First-principles data

1. H-capped Si(111) (one H per first-layer Si) functionalized with 2.6 Cl per nm² by displacement of H, recoil ejection of Cl from the surface, outermost Cl coordinated to 1 Si of the surface, kicked straight out along the normal, lateral cell area 1.15 nm², 0 K: DFT-r2SCAN pre-kick Cl-Si surface-attachment bond length 2.08 Å, net Bader charge of the kicked chlorine atom prior to recoil -0.75 e